{"compound": "TiBr4 on the Si/Ti-terminated C54 TiSi2(131) surface (a < b < c setting)", "method": "rev-vdW-DF2", "remark": "some starts fell apart, so it may be short-lived", "zero-point energy change on adsorption (ΔZPE) [eV]": 0.01, "sum of net atomic Bader charges over the adsorbate [e]": -0.92, "adsorbate-induced work function change, one adsorbate per 1.11 nm² [eV]": 0.27, "highest unscaled harmonic adsorbate frequency ω_max [cm⁻¹]": 283}
{"compound": "CpH adsorbed on N/Ti-terminated TiN(100)", "method": "rev-vdW-DF2", "zero-point energy change on adsorption (ΔZPE) [eV]": 0.03, "sum of net atomic Bader charges over the adsorbate [e]": -0.06, "adsorbate-induced work function change, one adsorbate per 1.07 nm² [eV]": -0.35, "highest unscaled harmonic adsorbate frequency ω_max [cm⁻¹]": 3131}
{"compound": "IrF3 adsorbate on Ir(111)", "method": "rev-vdW-DF2", "zero-point energy change on adsorption (ΔZPE) [eV]": 0.03, "sum of net atomic Bader charges over the adsorbate [e]": -0.64, "adsorbate-induced work function change, one adsorbate per 1.03 nm² [eV]": 0.72, "highest unscaled harmonic adsorbate frequency ω_max [cm⁻¹]": 599}
{"compound": "AlF(ads) on Al3Ta(110) with Al termination", "method": "rev-vdW-DF2", "zero-point energy change on adsorption (ΔZPE) [eV]": 0.03, "sum of net atomic Bader charges over the adsorbate [e]": -0.15, "adsorbate-induced work function change, one adsorbate per 1.4 nm² [eV]": 0.59, "highest unscaled harmonic adsorbate frequency ω_max [cm⁻¹]": 756}
{"compound": "CH3C(CH2)OH adsorbed on Ni/Si-terminated NiSi(111)", "method": "rev-vdW-DF2", "zero-point energy change on adsorption (ΔZPE) [eV]": 0.03, "sum of net atomic Bader charges over the adsorbate [e]": -1.32, "adsorbate-induced work function change, one adsorbate per 1.16 nm² [eV]": -0.85, "highest unscaled harmonic adsorbate frequency ω_max [cm⁻¹]": 3477}
{"compound": "CH2NH(ads) on Mo5Si3(110) with Si termination", "method": "rev-vdW-DF2", "zero-point energy change on adsorption (ΔZPE) [eV]": 0.1, "sum of net atomic Bader charges over the adsorbate [e]": -1.04, "adsorbate-induced work function change, one adsorbate per 1.01 nm² [eV]": -0.38, "highest unscaled harmonic adsorbate frequency ω_max [cm⁻¹]": 3353}
{"compound": "HCl adsorbate on Co(0001)", "method": "rev-vdW-DF2", "zero-point energy change on adsorption (ΔZPE) [eV]": 0.02, "sum of net atomic Bader charges over the adsorbate [e]": 0.01, "adsorbate-induced work function change, one adsorbate per 0.85 nm² [eV]": -0.42, "highest unscaled harmonic adsorbate frequency ω_max [cm⁻¹]": 2678}
{"compound": "MoF3 adsorbed on Mo(111)", "method": "rev-vdW-DF2", "zero-point energy change on adsorption (ΔZPE) [eV]": 0.02, "sum of net atomic Bader charges over the adsorbate [e]": -1.28, "adsorbate-induced work function change, one adsorbate per 1.2 nm² [eV]": 0.68, "highest unscaled harmonic adsorbate frequency ω_max [cm⁻¹]": 463}
{"compound": "SiF4 adsorbed on Ru/Si-terminated CsCl-type RuSi(110)", "method": "rev-vdW-DF2", "zero-point energy change on adsorption (ΔZPE) [eV]": 0.02, "sum of net atomic Bader charges over the adsorbate [e]": -0.06, "adsorbate-induced work function change, one adsorbate per 0.97 nm² [eV]": -0.04, "highest unscaled harmonic adsorbate frequency ω_max [cm⁻¹]": 983}
{"compound": "TiCl4(ads) on Al3Ti(110) with Al termination", "method": "rev-vdW-DF2", "zero-point energy change on adsorption (ΔZPE) [eV]": 0.01, "sum of net atomic Bader charges over the adsorbate [e]": -1.76, "adsorbate-induced work function change, one adsorbate per 1.4 nm² [eV]": 0.33, "highest unscaled harmonic adsorbate frequency ω_max [cm⁻¹]": 306}
{"compound": "AlI3 adsorbate on Cu(111)", "method": "rev-vdW-DF2", "zero-point energy change on adsorption (ΔZPE) [eV]": 0, "sum of net atomic Bader charges over the adsorbate [e]": 0.13, "adsorbate-induced work function change, one adsorbate per 0.9 nm² [eV]": -0.04, "highest unscaled harmonic adsorbate frequency ω_max [cm⁻¹]": 383}
{"compound": "cyclo[CH(CH2CH3)CH2CH2CH2CH2]/NiSi2(111) adsorption system (Si-terminated surface)", "method": "rev-vdW-DF2", "zero-point energy change on adsorption (ΔZPE) [eV]": 0, "sum of net atomic Bader charges over the adsorbate [e]": -0.06, "adsorbate-induced work function change, one adsorbate per 1.15 nm² [eV]": -0.15, "highest unscaled harmonic adsorbate frequency ω_max [cm⁻¹]": 3005}
{"compound": "MoO2 on tetragonal MoSi2(112) with Si termination", "method": "rev-vdW-DF2", "zero-point energy change on adsorption (ΔZPE) [eV]": 0.05, "sum of net atomic Bader charges over the adsorbate [e]": -1.59, "adsorbate-induced work function change, one adsorbate per 1.24 nm² [eV]": 0.14, "highest unscaled harmonic adsorbate frequency ω_max [cm⁻¹]": 592}
{"compound": "CH2NH adsorbate on Rh(111)", "method": "rev-vdW-DF2", "zero-point energy change on adsorption (ΔZPE) [eV]": 0.06, "sum of net atomic Bader charges over the adsorbate [e]": -0.28, "adsorbate-induced work function change, one adsorbate per 1.01 nm² [eV]": -0.56, "highest unscaled harmonic adsorbate frequency ω_max [cm⁻¹]": 3328}
{"compound": "CH3Cl adsorbed on Si-terminated NbSi2(10-12)", "method": "rev-vdW-DF2", "zero-point energy change on adsorption (ΔZPE) [eV]": 0.03, "sum of net atomic Bader charges over the adsorbate [e]": -0.03, "adsorbate-induced work function change, one adsorbate per 1.53 nm² [eV]": -0.50, "highest unscaled harmonic adsorbate frequency ω_max [cm⁻¹]": 3088}
{"compound": "AlH(CH3)2(ads) on RuAl(100) with Al termination", "method": "rev-vdW-DF2", "zero-point energy change on adsorption (ΔZPE) [eV]": 0.07, "sum of net atomic Bader charges over the adsorbate [e]": -0.36, "adsorbate-induced work function change, one adsorbate per 1.07 nm² [eV]": 0.14, "highest unscaled harmonic adsorbate frequency ω_max [cm⁻¹]": 2992}
{"compound": "AlH3(N(CH3)3)* on mixed Al/Rh-terminated RhAl(110)", "method": "rev-vdW-DF2", "zero-point energy change on adsorption (ΔZPE) [eV]": 0.02, "sum of net atomic Bader charges over the adsorbate [e]": 0.65, "adsorbate-induced work function change, one adsorbate per 1.01 nm² [eV]": -1.64, "highest unscaled harmonic adsorbate frequency ω_max [cm⁻¹]": 3047}
{"compound": "Al(CH3CH(CH2)CH3)2I adsorbed on Al-terminated θ-CuAl2(001)", "method": "rev-vdW-DF2", "zero-point energy change on adsorption (ΔZPE) [eV]": -0.02, "sum of net atomic Bader charges over the adsorbate [e]": -0.50, "adsorbate-induced work function change, one adsorbate per 1.83 nm² [eV]": 0.06, "highest unscaled harmonic adsorbate frequency ω_max [cm⁻¹]": 2991}
{"compound": "CH3CH2NHCH3 adsorbate on Ru(10-15)", "method": "rev-vdW-DF2", "zero-point energy change on adsorption (ΔZPE) [eV]": 0.03, "sum of net atomic Bader charges over the adsorbate [e]": 0.12, "adsorbate-induced work function change, one adsorbate per 1.35 nm² [eV]": -0.96, "highest unscaled harmonic adsorbate frequency ω_max [cm⁻¹]": 3226}
{"compound": "CH3CCH adsorbed on the (010) surface of ScSi with mixed Sc/Si termination (lattice parameters c < a < b)", "method": "rev-vdW-DF2", "zero-point energy change on adsorption (ΔZPE) [eV]": 0.03, "sum of net atomic Bader charges over the adsorbate [e]": -2.10, "adsorbate-induced work function change, one adsorbate per 1.16 nm² [eV]": 0.10, "highest unscaled harmonic adsorbate frequency ω_max [cm⁻¹]": 2946}
{"compound": "SiCl3N(CH3)2 adsorbed on Si-terminated tetragonal WSi2(112)", "method": "rev-vdW-DF2", "zero-point energy change on adsorption (ΔZPE) [eV]": 0.04, "sum of net atomic Bader charges over the adsorbate [e]": -0.03, "adsorbate-induced work function change, one adsorbate per 1.24 nm² [eV]": -0.78, "highest unscaled harmonic adsorbate frequency ω_max [cm⁻¹]": 3037}
{"compound": "AlH(CH3)2 adsorbed on the Al/Ir-terminated IrAl(110) surface", "method": "rev-vdW-DF2", "remark": "a bond is so stretched that an adsorbate may be little more than its pieces", "zero-point energy change on adsorption (ΔZPE) [eV]": 0.03, "sum of net atomic Bader charges over the adsorbate [e]": 0.46, "adsorbate-induced work function change, one adsorbate per 1.02 nm² [eV]": -0.07, "highest unscaled harmonic adsorbate frequency ω_max [cm⁻¹]": 2983}
{"compound": "AlCl adsorbed on W(110)", "method": "rev-vdW-DF2", "zero-point energy change on adsorption (ΔZPE) [eV]": 0.04, "sum of net atomic Bader charges over the adsorbate [e]": 0.53, "adsorbate-induced work function change, one adsorbate per 1.14 nm² [eV]": 0.42, "highest unscaled harmonic adsorbate frequency ω_max [cm⁻¹]": 547}
{"compound": "Al(CH3)2Cp adsorbed on Al/Ni-terminated NiAl(110)", "method": "rev-vdW-DF2", "zero-point energy change on adsorption (ΔZPE) [eV]": -0.04, "sum of net atomic Bader charges over the adsorbate [e]": -0.72, "adsorbate-induced work function change, one adsorbate per 0.94 nm² [eV]": -0.60, "highest unscaled harmonic adsorbate frequency ω_max [cm⁻¹]": 3082}
{"compound": "Mo(PF3)6 adsorbed on Si-terminated Mo3Si(110)", "method": "rev-vdW-DF2", "zero-point energy change on adsorption (ΔZPE) [eV]": 0.02, "sum of net atomic Bader charges over the adsorbate [e]": -0.12, "adsorbate-induced work function change, one adsorbate per 2.03 nm² [eV]": -0.05, "highest unscaled harmonic adsorbate frequency ω_max [cm⁻¹]": 910}
{"compound": "O2 adsorbed on Al-terminated γ-TiAl(110)", "method": "rev-vdW-DF2", "remark": "a stray imaginary mode, so a lower structure may lie near; some starts fell apart, so it may be short-lived", "zero-point energy change on adsorption (ΔZPE) [eV]": 0.03, "adsorbate-induced work function change, one adsorbate per 1.37 nm² [eV]": 0.69, "highest unscaled harmonic adsorbate frequency ω_max [cm⁻¹]": 773}
{"compound": "SiH3I adsorbed on Si-terminated IrSi(011) (axes b < a < c)", "method": "rev-vdW-DF2", "remark": "some starts fell apart, so it may be short-lived", "zero-point energy change on adsorption (ΔZPE) [eV]": -0.01, "sum of net atomic Bader charges over the adsorbate [e]": 0.09, "adsorbate-induced work function change, one adsorbate per 1.57 nm² [eV]": -0.40, "highest unscaled harmonic adsorbate frequency ω_max [cm⁻¹]": 2194}
{"compound": "Zn(C2H5)(dmap) adsorbed on Ni(111)", "system": "dmap: 1-dimethylamino-2-propoxide", "method": "rev-vdW-DF2", "zero-point energy change on adsorption (ΔZPE) [eV]": 0.02, "sum of net atomic Bader charges over the adsorbate [e]": -0.17, "adsorbate-induced work function change, one adsorbate per 1.32 nm² [eV]": -1.37, "highest unscaled harmonic adsorbate frequency ω_max [cm⁻¹]": 3051}
{"compound": "PtF5 adsorbed on Si-terminated PtSi(011) (axes b < a < c)", "method": "rev-vdW-DF2", "remark": "some starts fell apart, so it may be short-lived", "zero-point energy change on adsorption (ΔZPE) [eV]": -0.01, "sum of net atomic Bader charges over the adsorbate [e]": -1.86, "adsorbate-induced work function change, one adsorbate per 1.58 nm² [eV]": 1.16, "highest unscaled harmonic adsorbate frequency ω_max [cm⁻¹]": 554}
{"compound": "HF adsorbate on Pt(111)", "method": "rev-vdW-DF2", "zero-point energy change on adsorption (ΔZPE) [eV]": 0.01, "sum of net atomic Bader charges over the adsorbate [e]": -0.06, "adsorbate-induced work function change, one adsorbate per 1.29 nm² [eV]": 0.50, "highest unscaled harmonic adsorbate frequency ω_max [cm⁻¹]": 3623}
{"compound": "cyclic fragment cyclo[C(CH2CH3)CH2CH2CH2CH] on Ni-terminated δ-Ni2Si(100), indexed with b < a < c", "method": "rev-vdW-DF2", "zero-point energy change on adsorption (ΔZPE) [eV]": -0.02, "sum of net atomic Bader charges over the adsorbate [e]": -0.07, "adsorbate-induced work function change, one adsorbate per 1.05 nm² [eV]": -0.91, "highest unscaled harmonic adsorbate frequency ω_max [cm⁻¹]": 3067}